Computed values

fluorinated (101̄0)-oriented wurtzite ZnO, fluorine areal density 11.9×10¹⁴ cm⁻², ligand transfer F* + GeCl4 → Cl* + GeFCl3, which hands Cl to a top Zn atom (originally bonded to 4 F and 1 O), 1.34 nm² surface cell by r²SCAN+rVV10 (remark: the surface is metastable, as it has a lower form) → length of the Cl–Zn bond formed in the reaction, in the product geometry 2.29 angstrom